{"formula": "La₄Co₂PdAuC₂", "sg": "I4/mmm", "xc": "PBEsol", "remark": "doubtful: the cell and its end members may not have kept one structure", "excess enthalpy over a mechanical mixture of P4/mmm La₂CoPdC and P4/mmm La₂CoAuC [meV/atom]": -0.092}